1. Cu_Al at the Σ5 (210)[001] STGB of CsCl-type RuAl, one segregated atom for every 1.19 nm² of boundary: DFT-PBEsol (remark: not checked against measurements) E_seg at the most stable segregation site, relative to a substitutional site in bulk RuAl (negative if bound) -0.53 eV